1. rhombohedral double perovskite Ba₂BiSbO₆: hybrid DFT (HSE06) (remark: doubtful: two programs disagree under PBEsol) distance from barium to the closest atom in its first coordination shell 2.751 Å, maximum first-shell Ba–neighbour separation r_max 2.751 Å